Calculated properties

## Fe2NCl (C2)
PBEsol results
computed bandgap: 0.00 eV

## trigonal YGaAlN3 (P3m1)
PBEsol results
lowest optical phonon frequency at Γ (imaginary shown as negative): 96.06 1/cm
orientationally averaged electronic relative permittivity εr,∞: 8.421

## monoclinic TiTaAl2 (C2/m), ε_[010] = -1.5%, uniaxial
r²SCAN results
N(E) within ~0.4 eV of EF: 0.571 states/eV per atom

## orthorhombic ordered Si0.5Ge0.5 (Imm2)
PBE0 results
computed bandgap: 1.77 eV
lab value: Si0.5Ge0.5 (alloy, amorphous): optical gap 1.45 eV (film, hydrogenated a-Si,Ge:H, about 50 at.% Ge, glow discharge, Tauc plot)

## tetragonal BaSrZr2O6 (P4/mmm), +2.4% isotropic strain within the (001) plane
PBE0@PBE results
computed direct band gap: 5.953 eV

## orthorhombic Zn7SSe6 (Imm2), ε_[100] = +1.2%, uniaxial
PET-OMAD-S (machine-learned potential) results
strain energy: 0.769 meV atom⁻¹
uniaxial stress (+ tensile, − compressive): 0.941 GPa

## Zn4SeTe3 (R3m), +0.75% uniaxial strain along [0001]
PBE results
strain averaged over the two transverse directions: -0.167 %

## trigonal ordered NiSe0.5Te0.5 (P-3m1), lattice fixed to that of Cr2SeTe
PBE results
net magnetization: 0.11 μB per atom